{"compound": "Y2MgPtO6", "space_group": "R3, No. 146", "method": "r2SCAN meta-GGA", "gap slope with pressure [meV/GPa]": 36.2, "computed gap slope with log volume [eV]": -4.00, "computed least direct gap slope with log volume [eV]": -4.00, "hydrostatic bulk modulus [GPa]": 111}
{"compound": "CuCr4RhSe8", "space_group": "F-43m, No. 216", "method": "r2SCAN meta-GGA", "density [g/cm³]": 5.90}